Simulation summary

Crystal; Space group; Case; Theory; Mean distance from O to 3 Ga neighbours (for the defect's O) [Å]
wurtzite GaN; P63mc; O on N's site next to a vacancy of Ga, charge -2, Cs symmetry; PBEsol at r2SCAN's lattice; 1.905